DFT results

A (100)-cut slab of CaPd4In2 (thickness: approx. 12 Å, indexing: ordered cell, substitution: Mg for outermost Ca) was studied in PBEsol, where its electronic density of states near the Fermi level (within about 0.2 eV) equals 0.434 states/eV per atom.
Within r²SCAN, Pd4Au3Sn in I4/mmm is found to have an a of 4.227 Å, a c of 14.75 Å, a ρ of 14.31 g/cm³, an average nearest-neighbor distance of 2.791 Å and a shortest interatomic contact of 2.784 Å.
The point defect V(Pt) (q = 0) in W2Ir9Pt in P4/mmm (supercell size: 48 atoms) was studied in HSE06, where its electronic density of states near the Fermi level (within about 0.4 eV) equals 0.443 states/eV per atom.
Within optB88-vdW, a Ga3AlN4(11-20) slab in R3m (7.9 Å thick layer) is found to have an EA of 4.03 eV.
AuCu2Sn4 in R-3m was studied in r²SCAN, where its heat of formation equals -0.01 eV/atom.
Li3AgBi4Zr2O8Se4 in C222 was studied in r²SCAN, where its mean atomic volume equals 15.9 Å3/atom.
The point defect Mg(i) (q = 0) in magnesium metavanadate in C2/m (supercell size: 27 atoms) was studied in PBEsol+U, where its total spin magnetic moment of the cell equals 2.002 μ_B and its maximum atom-resolved spin moment equals 1.002 μ_B.
Within r²SCAN, Zr6MnSi2 in P31m is found to have an a of 7.474 Å and a c of 3.591 Å.